{"compound": "(11-20) Na2PdC2 surface", "space_group": "P-3m1", "system": "slab thickness = 8.9 Å", "method": "r2SCAN", "E_vac − E_CBM [eV]": 2.91}
{"compound": "Zr2TiN3", "space_group": "Immm", "method": "PBEsol", "N(E) within ~0.2 eV of EF [states/eV per atom]": 0.388}